First-principles data

r2SCAN predicts that intergranular diffusion of Sc along the Σ5 (310)[001] symmetrical tilt boundary in fcc Rh (remark: this method missed its lab check; may depend on the cell's width) has a Sc interstitial(cy) migration barrier along [001] of 1.22 eV and a Sc interstitial(cy) migration barrier along [1-30] of 1.47 eV.